First-principles data

formula, symmetry, method, E_form [eV atom⁻¹]
ZrTaN2, C2/m, PET-OMAD-S (machine-learned potential), -1.6